DFT results

| compound | space group | system | functional | result |
|---|---|---|---|---|
| Mn2NiPt9 | P-3m1, #164 | biaxially strained by +0.8% in the (0001) plane | r2SCAN | net magnetization 0.91 μB per atom |
| InB3Sb2As2 | Amm2 | -4.5% biaxial strain in the (001) plane | r²SCAN+D3(BJ)-ATM | cell volume per atom 18.1 Å³ per atom |
| Ag2SnSeSTe | Cc, #9 | - | HSE06 | cell volume per atom 28.8 Å³ per atom |
| W3Ti | P4/mmm, #123 | - | TM | electronic density of states near the Fermi level (within about 0.2 eV) 0.911 states/eV per atom; ⟨vF⟩ 4.877 10⁵ m/s |